F/IrSi(011), Si-terminated, axes b < a < c, simulation cell of 1.57 nm² in the surface plane
functional: optB88-vdW//rev-vdW-DF2
remark: not checked against measurements; the surface itself rearranges; at best metastable in rev-vdW-DF2; may be far too high, as forms that rebuild the surface were set aside
adsorbate formation energy averaged over the layer, 12.7 nm⁻², with the chemical potential set by F<sub>2</sub>(g): -3.54 eV

H-precovered Si<sub>0.5</sub>Ge<sub>0.5</sub>(001)-(2×1), reaction site excepted, under −2.0% epitaxial strain to match Si, reaction Ge2H6(g) → GeH3* + GeH3* (dissociative adsorption) at the two atoms of one dimer (bare Ge and bare Ge), 2.36 nm² slab cell
functional: r²SCAN+rVV10
remark: one random arrangement of the alloy
Ge-Ge distance at the transition state (a bond that the reaction forms, shorter of two): 2.78 Å
Ge-Ge distance at the transition state (a bond that the reaction forms, longer of two): 2.99 Å
transition-state interatomic distance of the Ge–Ge bond broken in the reaction: 2.65 angstrom
lower-bound estimate of the transition structure's imaginary frequency: 206 cm^-1

a-Ga<sub>2</sub>O<sub>3</sub>, O atom (of a hydroxyl; neighbours Ga at 1.90 Å (which has 4 O), Ga at 2.15 Å (5 O); H at 0.970 Å; 0.97 Å from the defect) at interstitial H (charge +1; as a hydroxyl; nearest metals Ga at 2.4 Å, Ga at 2.6 Å, Ga at 2.6 Å, Ga at 3.1 Å and Ga at 3.4 Å)
functional: LAK ΔSCF on r²SCAN geometries
remark: a learned potential made the glass; includes a lasting rearrangement of the glass; without the cell's charged background, about 0.2 eV higher per unit of positive charge
O 1s core-level shift (CLS) from the mean O binding energy in the pristine film: 1.92 eV

HfSiO4 in I41/amd, vacancy of O next to a vacancy of O, in its lowest form at each charge
functional: DD-r²SCAN
remark: not checked against measurements
charge-state +1 relaxation volume, Fermi level pinned to the valence band edge: -3.0 Å^3
relaxation volume (charge state +1, electron reservoir at the CBM): 0.9 Å^3

single gas-phase pair of neutral Fe and As atoms, zero of energy at infinitely separated atoms, lowest electronic state obtained
functional: scalar-relativistic PBE0
remark: not checked against measurements
interaction energy at a separation of 2 Å: -1.349 eV

Ru(0001) (clean surface), reaction [C6H17N2Si]* + RuCpEt(CO)2 → [C6H17N2Si]Ru(C5H5)Et(CO)* + CO (RuCpEt(CO)2 = dicarbonyl(cyclopentadienyl)(ethyl)ruthenium) at a full inhibitor layer of bis(dimethylamino)dimethylsilane (bound by SiMe2(NMe2)2 → SiC6H17N2* + ½ H2; 1.9 per nm²), lateral cell area: 1.57 nm²
functional: r²SCAN+rVV10
remark: not checked against measurements; an unconfirmed saddle
saddle-point energy relative to the isolated reactants: 1.74 eV
energy barrier with respect to the adsorbed state: 2.39 eV

*SiF<sub>2</sub> → *SiF + *F on Mo<sub>3</sub>Si(110) (Si-terminated)
functional: optB88-vdW//rev-vdW-DF2
remark: the same calculation in rev-vdW-DF2 missed its lab check
E<sub>TS</sub> − E<sub>IS</sub>, with the adsorbed reactant as initial state: 0.66 eV
apparent activation energy relative to the gas-phase reactant: -1.27 eV

process *cyclo-C5H5 → *CHCHCHCHCH on the Ir(111) facet
functional: rev-vdW-DF2
remark: this method missed its lab check
E<sub>TS</sub> − E<sub>IS</sub>, with the adsorbed reactant as initial state: 1.13 eV

a regular O atom near the interface of amorphous Al2O3 on amorphous InGa3Zn2O8, 4.0 Å into the amorphous InGa3Zn2O8 from interface 1, total charge +1, reaction: O-H → H on another O, sought towards the channel's middle
functional: HSE06
remark: one path at one site in one model; the products have a lower arrangement; not checked against measurements
reverse barrier: 0.53 eV
ΔE<sub>rxn</sub>: -0.48 eV

one Ni atom on free-standing pristine monolayer 1H-MoSe2, where it lands
functional: r²SCAN+rVV10
remark: this method missed its lab check
atom-to-midplane distance of the sheet: 2.57 angstrom

oxygen-transfer redox reaction RhCl3(g) + N2O(g) → RhOCl3(g) + N2(g)
functional: transition-state theory with Eckart tunneling on r²SCAN-D4//ωB97X-D3(BJ)
remark: the same calculation in ωB97M-V missed its lab check on rates; a ground state's spin is unsure
log₁₀ of the rate coefficient in cm³ molecule⁻¹ s⁻¹ at 100 °C in the high-pressure limit: -21.5
log₁₀ of the rate coefficient in cm³ molecule⁻¹ s⁻¹ at 200 °C in the high-pressure limit: -19.6
log₁₀ of the rate coefficient in cm³ molecule⁻¹ s⁻¹ at 300 °C in the high-pressure limit: -18.3
log₁₀ of the rate coefficient in cm³ molecule⁻¹ s⁻¹ at 400 °C in the high-pressure limit: -17.4

InGaZnO<sub>4</sub>:H (R3m) at a doping concentration of 7.7×10²⁰ cm⁻³ (1.56% of O replaced), crystal with Ga and Zn in separate layers, periodic array of neutral dopants, site beside 1 Ga and 3 Zn, at the undoped r2SCAN lattice, no spin-orbit coupling
functional: r²SCAN
remark: not checked against measurements
number of free electrons per dopant atom: 1

amorphous Si<sub>40</sub>O<sub>70</sub> (SiOₓ, x = 1.75), one H2O molecule, guest at the saddle point in one glass model's migration bottleneck, inside a ring with 11 Si and 9 O members, centred 2.03 Å from the nearest atom before gas insertion, tightest contact H to O 1.68 Å
functional: r²SCAN+rVV10
remark: the glass is a bond-switching model
Bader charge q<sub>mol</sub> of the molecule: -0.02 e
longest intramolecular bond length: 0.967 angstrom
maximum displacement magnitude among the glass matrix atoms: 0.61 angstrom
distortion energy of the glass matrix: 0.54 eV

bare m-ZrO<sub>2</sub>(-111) surface, Cl atom (in Cl4Si2; bonded to Si, and to Zr of the surface) of reacted Si2Cl6 (split into Cl4Si2 (on O and Zr) and 2 × Cl (on Zr)), θ = 0.75 nm⁻²
functional: r²SCAN+rVV10
remark: other products may be lower
Cl–Si bond length: 2.05 angstrom
adsorbate–surface Cl–Zr bond length: 3.14 angstrom
height above the topmost non-hydrogen atom of the adsorbate-free surface: 1.9 angstrom

4H-silicon carbide, complex formed by interstitial H and vanadium on the Si site, 4H polytype, charge +1, C1 but nearly Cs symmetry, local vibrational mode: the 2nd highest of 2
functional: PBEsol at r²SCAN's lattice
remark: may lie within the host's longitudinal optical band
harmonic vibrational frequency: 1024 cm^-1

reaction [Ni(H<sub>2</sub>PO<sub>4</sub>)(H<sub>2</sub>O)<sub>5</sub>]⁺ + H<sub>2</sub>PO<sub>4</sub>⁻ ⇌ [Ni(H<sub>2</sub>PO<sub>4</sub>)<sub>2</sub>(H<sub>2</sub>O)<sub>4</sub>] + H<sub>2</sub>O in water, ligand, in any protonation state: phosphate
functional: ωB97M-V/SMD//B3LYP-D4 with no outer waters
remark: this method missed its lab check; the method's mean absolute error on like measurements is 8.1 log units
log10 of the association constant at 25 °C: 6.3
Δ<sub>r</sub>G⦵(25 °C): -35.9 kJ/mol

wurtzite GaN in P63mc, B on Ga's site, charge +1, spin 1/2, about C3v symmetry, nucleus: Ga with 4 N at 1.95 Å, 4.35 Å from the atom with the most spin, mean of 6 alike
functional: PBEsol on HSE06 geometries
e²qQ/h for ⁶⁹Ga: 1.58 MHz
net spin within the atom's Voronoi cell: 0.001 electrons

an isolated pair of neutral O and Ge atoms, lowest electronic state found, relative to the separate atoms
functional: scalar-relativistic PBE0
remark: not checked against measurements
interaction energy at a separation of 0.15 Å: 8664.6 eV
interaction energy at a separation of 0.2 Å: 4934.3 eV
interaction energy at a separation of 0.25 Å: 3122.1 eV
interaction energy at a separation of 0.3 Å: 2112.9 eV
interaction energy at a separation of 0.35 Å: 1430.8 eV
interaction energy at a separation of 0.4 Å: 988.1 eV

β-silicon nitride in P6<sub>3</sub>/m, no. 176, interstitial O, charge state 0
functional: r²SCAN
Bader atomic charge at a single N site (distance to defect centre: 1.5 Å): -1.56 e
Bader atomic charge at a single Si site (distance to defect centre: 1.8 Å): 3.11 e
mean Bader charge on 2 N atoms at 2.5 Å from the defect centre: -2.30 e
mean Bader charge on 2 Si atoms at 2.5 Å from the defect centre: 3.08 e
mean Bader charge on 3 N atoms at 2.8 Å from the defect centre: -2.30 e
Bader atomic charge at a single Si site (distance to defect centre: 2.9 Å): 3.09 e

low quartz (silica), complex formed by an O-site vacancy and P on the Si site, N↑ − N↓ equivalent to 0 μB at q = +3 and 1 μB at q = +2, higher-lying local minimum at q = +3
functional: HSE06
remark: the pair isn't bound at some charges; an unsure charge correction
ΔQ (+3/+2): 4.05 amu^½ Å
max. atomic displacement, +3/+2: 0.56 angstrom

single gas-phase pair of neutral B and Pd atoms, collision: head-on, energy: CM frame, electronic state: lowest found
functional: scalar-relativistic MP2
remark: not checked against measurements
closest-approach distance at 1 eV: 1.313 angstrom
closest-approach distance at 3 eV: 1.262 angstrom
closest-approach distance at 10 eV: 1.148 angstrom
closest-approach distance at 30 eV: 0.988 angstrom
closest-approach distance at 300 eV: 0.588 angstrom
closest-approach distance at 1000 eV: 0.3848 angstrom

vertical stack of monolayer PtSe<sub>2</sub> (top) and polar monolayer CuInP<sub>2</sub>Se<sub>6</sub> (bottom), √3×√3 on 1×1, 30° twist, polar layer lattice-matched by strain, its polarization P directed away from PtSe<sub>2</sub>, contact at its Cu-free surface
functional: optB86b-vdW
remark: not checked against measurements
valence-band maximum (VBM) vs. vacuum above the slab: -5.740 eV
conduction-band minimum (CBM) measured from the upper-surface vacuum level: -5.001 eV

HfF4 adsorbed on bare W(110), coverage 0.88 per nm², intact
functional: rev-vdW-DF2
shortest adsorbate–surface Hf–W distance: 2.79 angstrom

a-InGaZnO (In:Ga:Zn = 2:1:1), Ga atom (neighbours O at 1.84, 1.86, 1.90, 2.06 and 2.23 Å; nearest metal Ga at 2.86 Å), no defects, quench #1
functional: LAK ΔSCF on r²SCAN geometries
remark: not checked against measurements; a learned potential made the glass
Ga 2p core-level shift (CLS) from the mean Ga binding energy in the pristine film: 0.33 eV

a-InGaZnO (In:Ga:Zn = 1:3:6), Ga atom (bonded to 4 O; 2.64 Å from the defect) at interstitial H (charge -1; as H on metal; nearest metals Ga at 1.7 Å, Zn at 1.8 Å, Ga at 2.2 Å, Ga at 2.6 Å and In at 3.5 Å)
functional: r²SCAN
remark: not checked against measurements; a learned potential made the glass; usually not the lowest form at this charge; without the cell's charged background, about 0.2 eV higher per unit of positive charge; with the core hole its sign may differ
initial-state Ga 1s core-level shift (CLS) from the mean Ga binding energy in the defect-free film: -0.38 eV
initial-state Ga 1s core-level shift (CLS) from the same atom's binding energy in the pristine structure: -0.29 eV

AlI<sub>2</sub> on Al/Ni-terminated NiAl(110)
functional: rev-vdW-DF2
remark: some starts fell apart, so it may be short-lived
adsorbate net charge from Bader charge analysis: 0.34 e
Δφ on adsorption at 0.94 nm² per adsorbate: 0.19 eV
highest-frequency harmonic mode of the adsorbate: 341 cm^-1

Mo in place of one Si atom 4.4 Å below the Co/Si-terminated CoSi(100) surface
functional: r²SCAN+rVV10 on rescaled rev-vdW-DF2 geometries
remark: the same calculation in rev-vdW-DF2 missed its lab check on pure metals; the slab may have a lower magnetic state; the clean slab may be magnetic
substitutional formation energy E<sub>form</sub> (Mo supplied by solid molybdenum, Si removed to solid silicon): 2.31 eV

isolated slab with 6 metal-atom layers built from bulk ferroelectric Pca21 HfO<sub>2</sub> in the (110) orientation, bulk polarization along c, pristine surfaces
functional: r²SCAN+rVV10
remark: not checked against measurements
surface stress along the 5.04 Å cell edge (tensile positive): -2.81 N/m
diagonal component of the surface stress tensor perpendicular to the 5.04 Å lattice vector (tension taken as positive): 0.74 N/m
absolute shear surface stress along the 5.04 Å lattice vector: 0.01 N/m

aluminum nitride (AlN) in P6<sub>3</sub>mc, no. 186, ordered alloy with Y substituting for 1 of 4 Al atoms, B4 parent lattice, cell formula Al<sub>3</sub>YN<sub>4</sub>, cell symmetry P3m1, total charge 0, complete (0001) planes of Y, [0001] tensile test under uniaxial stress conditions
functional: HSE06 on r²SCAN geometries
remark: not checked against measurements; earlier instabilities weren't tested
ideal strength in tension, estimated at the strain where the r2SCAN stress peaks: 32.0 GPa

hydroxylated α-Al<sub>2</sub>O<sub>3</sub>(0001) termination with 15.3 μ-OH/nm², surface Al atom (bonded to 5 O, and to F of the adsorbate; 1.3 Å below the adsorbate-free surface's top heavy atom; one of 2 alike) beside reacted SnF4 (split into F3HOSn (with OH from the slab, on O) and F (on Al)), θ = 0.73 nm⁻²
functional: r²SCAN ΔSCF on r²SCAN+rVV10 geometries
remark: its lab check passed, but had no case like this; other products may be lower
ΔBE(Al 2p3/2) vs. the substrate peak: 0.43 eV
initial-state Al 2p3/2 chemical shift referenced to the substrate signal: 0.19 eV
final-state contribution to the Al 2p3/2 core-level shift relative to the substrate peak: 0.24 eV

reaction Ni(dmap)* → Ni* + dmap* on Si-terminated NiSi2(111), dmap: 1-dimethylamino-2-propoxide
functional: harmonic transition-state theory on rev-vdW-DF2
remark: this method missed its lab check on barriers; no saddle was found on the path
log10 k<sub>fwd</sub> (s⁻¹) at 200 °C: 8.5
log10 k<sub>fwd</sub> (s⁻¹) at 300 °C: 9.6
log10 k<sub>fwd</sub> (s⁻¹) at 400 °C: 10.4
300 °C reverse rate constant per site at unit coverages, log10(k/s⁻¹): 11.0

a-Ta<sub>2</sub>O<sub>5</sub> slab with 4.7 surface OH per nm², tetrakis(dimethylamido)hafnium adsorbed on a full inhibitor layer of trimethoxy(propyl)silane (bound by Si(nPr)(OMe)3 + H* → SiC5H13O2* + CH4O; 1.6 per nm²), lateral cell area: 1.27 nm²
functional: transition-state theory on r²SCAN+rVV10
remark: not checked against measurements; one patch of a glass that a learned potential made; the slab has a lower form; with estimated vibrations
activation energy for molecular desorption from the Arrhenius equation at 250 °C: 0.79 eV
log10 of the pre-exponential factor for molecular desorption in s⁻¹ at 250 °C: 19.1
log10(k<sub>des</sub>/s⁻¹) for molecular desorption at 150 °C: 9.7
log10(k<sub>des</sub>/s⁻¹) for molecular desorption at 250 °C: 11.5
log10(k<sub>des</sub>/s⁻¹) for molecular desorption at 350 °C: 12.7